First-principles data

1. Pt3Ti, (100)-oriented film, t ≈ 8 Å, outermost Pt atoms replaced with Ir: HSE06 hybrid DFT calculated bandgap 0.00 eV
2. Ge2Sb2Se5 (P-3m1): r2SCAN meta-GGA calculated direct band gap 0.344 eV
3. Al7P3As4 (R3m), V_P^{0} (site 1 of 3), vs. pure elements, 56 atoms/cell: r2SCAN meta-GGA formation energy E_f 4.46 eV
4. SnTi5 (Cmmm), (100)-oriented surface, 4.0 Å thick layer: SOGGA workfunction 3.80 eV
5. ZrScMg, (100)-oriented film, t ≈ 8 Å, outermost Mg atoms replaced with Li: GGA-PBEsol avg. NN distance rNN 3.032 angstrom, separation of the outermost nuclei along the surface normal 6.872 angstrom, distance from a substituted site to the nearest host atom in the film 3.220 angstrom
6. NpN (Fm-3m), (001) surface, 4.8 Å film: GGA-PBEsol avg. NN distance rNN 2.193 angstrom, distance between the top and bottom atomic planes of the slab 2.502 angstrom, shortest nearest-neighbor distance 2.193 angstrom
7. Rh2Pd (P-3m1), Au substituting for Pd, 1 in 9: TM near-Fermi-level density of states (DOS, window half-width ≈ 0.4 eV) 1.572 states/eV per atom
8. Sc6As3SeS2 (C2/m), V_Sc^{0} (next to 3 As and 3 S), supercell size: 36 atoms: r2SCAN meta-GGA near-Fermi-level density of states (DOS, window half-width ≈ 0.4 eV) 0.315 states/eV per atom
9. TiAl3 (I4/mmm), Hf substituting for Ti (site 1 of 2), 25% Hf: DFT-LDA near-Fermi-level density of states (DOS, window half-width ≈ 0.4 eV) 0.375 states/eV per atom
10. AlSeO4F (P-1), V_Al^{0} (site 1 of 2), vs. pure elements, 28 atoms/cell: GGA-PBEsol formation energy E_f 14.18 eV
11. Ti4Fe (I4/m), (100) surface, 14.1 Å film: r2SCAN+rVV10 calculated bandgap 0.00 eV
12. Y6AsSe5 (C2/m), (010) surface, 6.0 Å film: GAM (remark: doubtful: it includes the strain energy of another functional's geometry) E_surf 0.69 J m-2
13. W6Ta5Ti (Immm), (001)-oriented surface, 6.8 Å thick layer: r2SCAN+SOC E_surf 3.11 J m-2
14. ZnCa2NSb (P4/mmm): v2-sregTM near-Fermi-level density of states (DOS, window half-width ≈ 0.4 eV) 0.116 states/eV per atom
15. antiperovskite ZnNi3C, Cu_Zn, substitution level 1/8: TM (remark: doubtful: it includes the strain energy of another functional's geometry) substitution energy E_sub 0.90 eV
16. ilmenite-type TiMgO3, Hf_Ti, 12.5% Hf doping: mBJ calculated maximum gap around the Fermi energy 4.669 eV, calculated E_gap (HOMO-LUMO) 4.669 eV; vs lab value: undoped TiMgO3 (R-3): band gap 3.7 eV (298 K)